DFT results

| crystal | symmetry | system | theory | result |
|---|---|---|---|---|
| Ga4ScYN6 | Cm | biaxial ε∥ = -0.8%, (100) plane | DFT (r2SCAN) | unit-cell edge length a 5.869 Å; cell length b 10.03 Å; c-axis lattice parameter 5.180 Å; crystallographic density Dx 5.409 g/cc; mean NN distance 1.983 Å; minimum first-shell coordination distance d_min of Sc 2.112 Å |
| Ta2HfC3 | Immm | biaxial ε∥ = -0.5%, (001) plane | DFT (LDA) | unit-cell edge length a 3.135 Å; cell length b 4.440 Å; c-axis lattice parameter 9.487 Å; crystallographic density Dx 14.50 g/cc; mean NN distance 2.212 Å; minimum first-shell coordination distance d_min of Ta 2.209 Å |